At the r²SCAN+rVV10 level, one Xe atom in amorphous SiO2 (densified) (site of lowest insertion energy in one supercell, nearest atom of the unperturbed glass 2.68 Å from its center, tightest contact Xe–O 3.12 Å, thermal motion neglected) (remark: the glass is a bond-switching model) shows a net Bader charge of the xenon atom of 0.05 e, a largest shift in position of a host atom of 1.14 Å, a strain energy of the glass network of 0.20 eV and a host distortion energy retained after the gas is removed of 0.08 eV.